DFT results

[MACE-MPA-0 (machine-learned potential)] PdCu2 (C2/m, No. 12), uniaxial strain ε = -1.2% along [100] (remark: without LO-TO splitting): highest-frequency Γ mode without LO–TO splitting = 225 cm⁻¹
[r2SCAN] In5N2P2As (R3m, No. 160): electronic DOS in a window of about ±0.2 eV centered on the Fermi energy = 0.074 states/eV per atom
[PET-OMat-S (machine-learned potential)] LaPd2As2 (Fmmm, No. 69): highest Γ-point phonon frequency of the simulation cell = 226.7 cm⁻¹
[HSE06] CaTiSnO5 (C2/c, No. 15): heat of formation = -2.52 eV atom⁻¹
[HSE06] CaRhAl (P-62m, No. 189): cell volume per atom = 19.0 Å³ per atom
[r2SCAN] Sr5EuMg2Ag4 (I4/mmm, No. 139): polycrystalline transverse sound velocity = 1.650 km/s, θD from elastic constants = 173.7 K
[SevenNet-l3i5 (machine-learned potential)] NaCaAsO4 (I-4, No. 82): heat of formation = -1.96 eV atom⁻¹
[TPSS] CsKSb2STe2Se (P1): CBM effective mass = 0.74 mₑ
[r2SCAN] YTlSe2 (P63/mmc, No. 194): reciprocal of the direction-averaged inverse hole effective mass = 0.295 mₑ
[GW (G₀W₀@r²SCAN)] Zn5S2SeTe2 (Cm), -1% biaxial strain in the (001) plane: theoretical electronic band gap = 2.26 eV
[PET-MAD-S 1.6 (machine-learned potential)] RbYSTe (R3m): G_VRH = 24.84 GPa, Young's modulus (Voigt–Reuss–Hill average) = 61.59 GPa, C11 = 74.18 GPa, C12 = 19.12 GPa, C13 = 23.32 GPa, C33 = 75.13 GPa
[PBEsol] Mg2HgSSe2 (P3m1, No. 156): θD from elastic constants = 202.7 K